Calculated properties

Within r2SCAN+rVV10, SnSi2Ge3 (Imm2) is found to have an electron effective mass m* of 0.26 m0.

CdHfIn2O6 (R3) was studied in HSE06, where its electron effective mass m* equals 0.29 m0.

ordered Cd0.8Zn0.2Te (R3m) was studied in TASK, where its electron effective mass m* equals 0.14 m0.

Within PBEsol, half-Heusler IrSbZr is found to have an electron effective mass m* of 0.40 m0.

HfO3Zn (R3c) was studied in r2SCAN, where its electron effective mass m* equals 0.41 m0.

Within PBEsol, AsKSn (P3m1) is found to have an electron effective mass m* of 0.09 m0.

Within vdW-DF2, ordered Cs1.5Na1.5H2F (Amm2) is found to have an electron effective mass m* of 1.03 m0.

Within WC, BiLaNa2Te4 (P2/m) (remark: doubtful) is found to have an electron effective mass m* of 0.24 m0.

LiTaOsGe (F-43m) was studied in PBEsol, where its electron effective mass m* equals 0.36 m0.

ordered TlCd0.5Zn0.5F3 (P4/mmm) was studied in HSE06, where its electron effective mass m* equals 0.51 m0.

Al3As3BiGa (Pmm2) was studied in PBEsol, where its electron effective mass m* equals 0.05 m0.

Within PBEsol, BaO8TiV2 (C2/m) is found to have an electron effective mass m* of 1.04 m0.

Within LDA, half-Heusler IrSbTi is found to have an electron effective mass m* of 0.61 m0.

GeMoN4Na2 (I-4) was studied in optB88-vdW, where its electron effective mass m* equals 0.68 m0.

Cl6Cs2IrTl (Fm-3m) was studied in r2SCAN, where its electron effective mass m* equals 0.44 m0.

LuO4Sb (C2/c) was studied in BEEF-vdW, where its electron effective mass m* equals 0.34 m0.

Within r2SCAN, CdCu2S2Se2Ti (Fmm2) is found to have an electron effective mass m* of 0.86 m0.

Mg2N3Ta (C2/m) was studied in r2SCAN, where its electron effective mass m* equals 0.41 m0.

Within r2SCAN+D3(BJ), Mo2TeSe3 (C2/m) (remark: doubtful) is found to have an electron effective mass m* of 0.64 m0.

GeO4Zr (Pmn2_1) was studied in r2SCAN, where its electron effective mass m* equals 0.43 m0.

Within PBEsol, ordered AlP0.2As0.6Sb0.2 (Imm2) (remark: doubtful) is found to have an electron effective mass m* of 0.35 m0.

Within r2SCAN, La2TaNbO8 (Cm) is found to have an electron effective mass m* of 1.13 m0.

Within HLE16, ordered Mg0.2Zn0.8S0.2Te0.8 (I-4) is found to have an electron effective mass m* of 0.20 m0.

Within r2SCAN, LiZrPtGa (F-43m) is found to have an electron effective mass m* of 1.85 m0.

Ag2CdGeS2Se2 (P1) was studied in r2SCAN, where its electron effective mass m* equals 0.13 m0.

Li2MgSe4Si (I-4) was studied in PBEsol (remark: doubtful), where its electron effective mass m* equals 0.66 m0.

Within LDA, ordered Rb0.5K0.5AuSe0.75S0.25 (Imm2) is found to have an electron effective mass m* of 0.39 m0.

Within PBEsol, Al2AsCuS2 (I-4m2) is found to have an electron effective mass m* of 0.26 m0.

Within PBEsol, O5P2Rb2S (Imm2) is found to have an electron effective mass m* of 0.59 m0.

Within r2SCAN, CdK2S4Sn (I-42m) is found to have an electron effective mass m* of 0.34 m0.

Within LDA, Al4PN3 (Pm-3m) is found to have an electron effective mass m* of 0.26 m0.

Within r2SCAN+D3(BJ), GaHgI4 (P-1) (remark: doubtful) is found to have an electron effective mass m* of 1.79 m0.